Calculated properties

Calculations on hexagonal Hf₂CoAl₃ (P6₃/mmc) with r2SCAN yield an unscreened free-electron (Drude) plasma energy of 2.77 eV, an unscreened plasma energy (minimum over polarisation directions) of 2.38 eV, a lowest plasmon frequency of 17.98 eV, a fraction of incident sunlight absorbed by an opaque specimen of 45 %, a visible light transmittance of a 10 nm film of 21 % and a hyperbolic bandwidth of 0.00 eV.

With r2SCAN+U, we obtain for tetragonal Sr₂NiSbO₆ (I4/m) a ΔE_hull of 37 meV/atom, a ρ of 6.17 g/cm3 and a ΔE_f with SOC of -2.203 eV/atom.

Calculations on Ca3Au2Ge4 (C2/m) with r2SCAN yield a Fermi-level DOS projected onto Ca 3d orbitals (per eV per Ca atom) of 0.37, a Fermi-level DOS projected onto Au 5d orbitals (per eV per Au atom) of 0.097, a Fermi-level DOS projected onto Ge 4s orbitals (per eV per Ge atom) of 0.026 and a Fermi-level DOS projected onto Ge 4p orbitals (per eV per Ge atom) of 0.46.

Calculations on orthorhombic Fr₂AgF₄ (Cmce) with r2SCAN yield an average partial charge on francium by Bader partitioning of 0.93 e, an average partial charge on silver by Bader partitioning of 1.20 e and an average partial charge on fluorine by Bader partitioning of -0.77 e.